First-principles data

Rh6V7 [No. 166] was studied in SevenNet-0 (machine-learned potential), where its E_form equals -0.2 eV/atom.
Cd7S2Se2Te3 [No. 160] was studied in PET-OMat-S+D3(BJ) (machine-learned potential), where its incompressibility equals 46 GPa.
B4Mo3V [No. 6] was studied in r²SCAN-L, where its average DOS within approximately ±0.4 eV of the Fermi level equals 0.512 states/eV per atom.
Ar [Fm-3m] (at 4 GPa) was studied in GW (G₀W₀@HSE06), where its calculated bandgap equals 13.8 eV. As measured, Ar (solid, Fm-3m) at ambient pressure has a band gap of 14.16 eV.
UPdAs2 [P4/nmm] was studied in r²SCAN-L (remark: doubtful: it includes the strain energy of another functional's geometry), where its E_form equals -0.7 eV/atom.
Ag2CrCu2Te4 [No. 12] (same cell size and shape as Na2Cu2CrTe4) was studied in hybrid DFT (HSE06), where its average DOS within approximately ±0.2 eV of the Fermi level equals 0.230 states/eV per atom, its spin polarization near E_F equals 7.99 % and its highest spin magnetic moment among all atomic sites equals 3.543 μB.
Within DFT-PBEsol, Ca2Ge3InIr4 [No. 115] (remark: without LO-TO splitting) is found to have a highest-frequency Γ mode without LO–TO splitting of 284 1/cm.
Within DFT-PBEsol, ordered In0.5Ga0.5B2As3 [No. 8] (-1% uniaxial deformation along [001]) is found to have an average volume per atom of 17 Å³ per atom.